Simulation summary

compound	symmetry	case	method	result
NiPbS2	P-3m1	-	DFT (PBEsol)	theoretical energy band gap 0.0 eV
monoclinic Ir2Ni6GeSi7	Pm, monoclinic	biaxially strained by -0.5% in the (001) plane	r2SCAN meta-GGA	average volume per atom 13 Å^3/atom